barium disulfide(100) (space group Cmmm) (film thickness 8.6 Å) was studied in PBE, where its conduction band minimum below the vacuum level equals 2.42 eV. Within PW91, the (010) surface of YScInN3 (space group Imm2) (4.7 Å film) is found to have a conduction band minimum below the vacuum level of 2.24 eV. Within revPBE, CdZnS₂(112̄0) (space group P3m1) (film thickness 3.9 Å) is found to have a conduction band minimum below the vacuum level of 3.26 eV. Si₂CGe(112̄0) (space group P3m1) (film thickness 6.8 Å) was studied in PBEsol, where its conduction band minimum below the vacuum level equals 4.39 eV.